DFT results

Within r2SCAN+U, orthorhombic rubidium molybdate (Pnma, No. 62) is found to have a mass density of 3.83 g cm⁻³ and a ΔE vs. competing phases of 8 meV atom⁻¹. As measured, it has a density of 3.831 g/cm³ (II, orthorhombic, Pmcn setting, X-ray powder diffraction).

ZnSc<sub>6</sub>S<sub>4</sub> (C2/m, No. 12) was studied in DFT (r2SCAN), where its mass density equals 3.65 g cm⁻³, its ΔE vs. competing phases equals 85 meV atom⁻¹, its E<sub>coh</sub> per atom equals 4.95 eV atom⁻¹ and its electronic DOS g(E<sub>F</sub>) equals 0.47 per eV per atom.

Within rev-vdW-DF2, CaB2C6 (P6/mmm) is found to have a mass density of 2.16 g cm⁻³, a ΔE vs. competing phases of 37 meV atom⁻¹ and an electronic DOS g(E<sub>F</sub>) of 0.06 per eV per atom.

Within DFT (r2SCAN), Sr<sub>2</sub>ZrO<sub>4</sub> (P4<sub>2</sub>/ncm, No. 138) is found to have a mass density of 5.08 g cm⁻³, a ΔE vs. competing phases of 14 meV atom⁻¹ and an E<sub>coh</sub> per atom of 6.35 eV atom⁻¹.

Within r2SCAN+rVV10, CuInSiS4 (I-4) is found to have a mass density of 3.72 g cm⁻³, a ΔE vs. competing phases of -11 meV atom⁻¹ and an E<sub>coh</sub> per atom of 4.11 eV atom⁻¹.

Within DFT (r2SCAN), monoclinic hafnium molybdate (C2/c, No. 15) is found to have a mass density of 5.83 g cm⁻³, a ΔE vs. competing phases of -6 meV atom⁻¹ and an E<sub>coh</sub> per atom of 6.22 eV atom⁻¹.

Within DFT (r2SCAN), Ba2Te3 (I41md) is found to have a mass density of 5.54 g cm⁻³, a ΔE vs. competing phases of 68 meV atom⁻¹ and an E<sub>coh</sub> per atom of 3.82 eV atom⁻¹.

Cs2W3O9(TeO3) (P63) was studied in r2SCAN+rVV10, where its mass density equals 6.62 g cm⁻³, its ΔE vs. competing phases equals -14 meV atom⁻¹ and its E<sub>coh</sub> per atom equals 5.75 eV atom⁻¹.

Within vdW-DF3-opt2, CaRuB (P4/nmm, No. 129) is found to have a mass density of 4.05 g cm⁻³, a ΔE vs. competing phases of -4 meV atom⁻¹ and an electronic DOS g(E<sub>F</sub>) of 0.58 per eV per atom.

chalcopyrite BeSiAs<sub>2</sub> was studied in DFT (r2SCAN), where its mass density equals 4.10 g cm⁻³, its ΔE vs. competing phases equals -118 meV atom⁻¹ and its E<sub>coh</sub> per atom equals 3.85 eV atom⁻¹.

YScZn (P4/nmm, No. 129) was studied in r2SCAN+rVV10, where its mass density equals 4.76 g cm⁻³, its ΔE vs. competing phases equals 37 meV atom⁻¹, its E<sub>coh</sub> per atom equals 3.66 eV atom⁻¹ and its electronic DOS g(E<sub>F</sub>) equals 0.75 per eV per atom.

Ti2NbPd (Fm-3m) was studied in DFT (r2SCAN), where its mass density equals 7.66 g cm⁻³, its ΔE vs. competing phases equals 92 meV atom⁻¹, its E<sub>coh</sub> per atom equals 5.22 eV atom⁻¹ and its electronic DOS g(E<sub>F</sub>) equals 1.06 per eV per atom.

Within r2SCAN+rVV10, La3Au4Si4 (Immm) is found to have a mass density of 9.31 g cm⁻³, a ΔE vs. competing phases of -11 meV atom⁻¹, an E<sub>coh</sub> per atom of 5.14 eV atom⁻¹ and an electronic DOS g(E<sub>F</sub>) of 0.35 per eV per atom.

Within DFT (r2SCAN), CaCu2O4 (I41/a) is found to have a mass density of 5.02 g cm⁻³, a ΔE vs. competing phases of -76 meV atom⁻¹ and an E<sub>coh</sub> per atom of 4.54 eV atom⁻¹.

Mg<sub>2</sub>PdAg (P4/mmm, No. 123) was studied in DFT (r2SCAN), where its mass density equals 6.46 g cm⁻³, its ΔE vs. competing phases equals 0 meV atom⁻¹, its E<sub>coh</sub> per atom equals 3.06 eV atom⁻¹ and its electronic DOS g(E<sub>F</sub>) equals 0.32 per eV per atom.

HfRu3B (Pm-3m) was studied in DFT (r2SCAN), where its mass density equals 11.95 g cm⁻³, its ΔE vs. competing phases equals 19 meV atom⁻¹, its E<sub>coh</sub> per atom equals 6.81 eV atom⁻¹ and its electronic DOS g(E<sub>F</sub>) equals 0.40 per eV per atom.

Within DFT (r2SCAN), V<sub>5</sub>ZnGa<sub>4</sub> (P4/mmm, No. 123) is found to have a mass density of 6.98 g cm⁻³, a ΔE vs. competing phases of -7 meV atom⁻¹, an E<sub>coh</sub> per atom of 3.90 eV atom⁻¹ and an electronic DOS g(E<sub>F</sub>) of 0.42 per eV per atom.

Within DFT (r2SCAN), Pd<sub>2</sub>InO<sub>4</sub> (I4<sub>1</sub>/a, No. 88) is found to have a mass density of 8.19 g cm⁻³, a ΔE vs. competing phases of 32 meV atom⁻¹, an E<sub>coh</sub> per atom of 4.15 eV atom⁻¹ and an electronic DOS g(E<sub>F</sub>) of 0.19 per eV per atom.

Within hybrid DFT (HSE06), ordered In<sub>0.5</sub>Ga<sub>0.5</sub>O (R-3m, No. 166) is found to have a mass density of 7.13 g cm⁻³ and a ΔE vs. competing phases of 82 meV atom⁻¹.

Sr2Pt4In3 (Cmce) was studied in DFT (r2SCAN), where its mass density equals 11.11 g cm⁻³, its ΔE vs. competing phases equals 30 meV atom⁻¹, its E<sub>coh</sub> per atom equals 4.53 eV atom⁻¹ and its electronic DOS g(E<sub>F</sub>) equals 0.38 per eV per atom.

Within r2SCAN+U, NaFeSnO<sub>4</sub> (P2<sub>1</sub>/c, No. 14) is found to have a mass density of 5.52 g cm⁻³ and a ΔE vs. competing phases of 6 meV atom⁻¹.

tetragonal SnHgCu2Te4 (I-42m) was studied in DFT-PBEsol, where its mass density equals 6.74 g cm⁻³, its ΔE vs. competing phases equals 21 meV atom⁻¹ and its electronic DOS g(E<sub>F</sub>) equals 0.07 per eV per atom. Experimentally, it has a density of 6.81 g/cm³ (tetragonal, calculated from lattice parameters, X-ray diffraction).

Within DFT (r2SCAN), Ca<sub>2</sub>Zr<sub>7</sub>O<sub>16</sub> (R-3, No. 148) is found to have a mass density of 5.22 g cm⁻³, a ΔE vs. competing phases of -4 meV atom⁻¹ and an E<sub>coh</sub> per atom of 7.26 eV atom⁻¹.

Within r2SCAN+rVV10, BaAu<sub>4</sub>Cd<sub>4</sub> (P4<sub>2</sub>/nmc, No. 137) is found to have a mass density of 10.79 g cm⁻³, a ΔE vs. competing phases of 35 meV atom⁻¹, an E<sub>coh</sub> per atom of 2.88 eV atom⁻¹ and an electronic DOS g(E<sub>F</sub>) of 0.35 per eV per atom.